First-principles data

| formula | space group | case | experiment | functional | ionization energy [eV] |
|---|---|---|---|---|---|
| alpha-cristobalite SiO2 | P41212, #92 | (0 0 1) surface, 8.9 Å thick film | SiO2 (amorphous): ionisation energy = 9.4 eV | RPBE | 8.1 |
| ordered Hf0.5Zr0.5O2 | Pmmn, #59 | (1 0 0) surface, 3.6 Å thick film | - | PBE0@PBE | 7.7 |